gas-phase dissociation SnMeBr3 → SnBr3 + CH3; ωB97M-V//ωB97X-D3(BJ) (remark: not checked against measurements); BDE at 0 K 2.79 eV
dissociation of gaseous Ir(PF3)4 into Ir(PF3)3 and PF3; r²SCAN-D4//ωB97X-D3(BJ) (remark: not checked against measurements); BDE at 0 K 1.90 eV
dissociation of gaseous HSCH2CH2SH into CH2CH2SH and SH, parent molecule: 1,2-ethanedithiol; B2GP-PLYP-D3(BJ)//ωB97X-D3(BJ) (remark: not checked against measurements); BDE at 0 K 3.03 eV
reaction HfCl(NH2)3(g) → Hf(NH2)3(g) + Cl(g); ωB97M-V//ωB97X-D3(BJ) (remark: not checked against measurements); BDE at 0 K 5.55 eV
reaction CF3SH(g) → CF2SH(g) + F(g), parent molecule: trifluoromethanethiol; ωB97M-V//ωB97X-D3(BJ) (remark: not checked against measurements); BDE at 0 K 5.22 eV
dissociation of gaseous ZrF4(C2H4) into ZrF4 and C2H4; ωB97M-V//ωB97X-D3(BJ) (remark: not checked against measurements); BDE at 0 K 0.33 eV
dissociation of gaseous AlCl2(SH) into AlCl2 and SH; r²SCAN-D4//ωB97X-D3(BJ) (remark: not checked against measurements); BDE at 0 K 3.85 eV
gas-phase dissociation AlHEt → AlEt + H; ωB97M-V//ωB97X-D3(BJ) (remark: not checked against measurements); BDE at 0 K 1.88 eV
gas-phase dissociation TiCp(OH) → Ti(OH) + Cp; CCSD(T)//ωB97X-D3(BJ) (remark: not checked against measurements; a ground state's spin is unsure); BDE at 0 K 4.85 eV
reaction MoHCl4(g) → MoCl4(g) + H(g); PBE0-D3(BJ)//ωB97X-D3(BJ) (remark: not checked against measurements); BDE at 0 K 1.23 eV
gas-phase dissociation GeMe(vinyl) → GeMe + C2H3; CCSD(T)//ωB97X-D3(BJ) (remark: not checked against measurements); BDE at 0 K 3.21 eV
the gas-phase dissociation Hf(CH2SiMe3)Cl3 → Hf(CH2SiMe3)Cl2 + Cl; PBE0-D3(BJ)//ωB97X-D3(BJ) (remark: not checked against measurements); BDE at 0 K 5.35 eV